Simulation summary

DFT (PBEsol) gives Ni substituting for Pt in Nb2Mn3Pt in R-3m (1 in 4) a substitution energy of 0.38 eV.
HSE06 hybrid DFT gives the Ti2TaRh3 (1 1 0) surface in P4/mmm, tetragonal (8.2 Å slab) a calculated band gap of 0.00 eV.
BEEF-vdW gives the BaAgSF (1 0 0) surface in P4/nmm, tetragonal (16.8 Å slab) (remark: doubtful: it includes the strain energy of another functional's geometry) a surface energy of 0.64 J/m2.
rMS-RPBEl gives Pd5Cu5B2 in F-43m, cubic (remark: doubtful: it includes the strain energy of another functional's geometry) a formation energy of -0.19 eV/atom.
MACE-MPA-0 (machine-learned potential) predicts that a Zr_V center in Nb2VMo in F-43m, cubic (substituted fraction x = 1/8) has a substitution energy of 0.40 eV.
PET-OMAD-S (machine-learned potential) predicts that NbP4 in C2/c, monoclinic has a volume of 17.0 Å³/atom.
DFT-LDA predicts that YMoAs3 in P21/m, monoclinic (remark: doubtful: it includes the strain energy of another functional's geometry) has a formation energy of -0.15 eV/atom.
r²SCAN+SOC predicts that the Ag2Zn3Ga2 (1 0 0) surface in C2/m, monoclinic (8.6 Å slab) (remark: doubtful: it includes the strain energy of another functional's geometry) has a surface energy of 0.94 J/m2.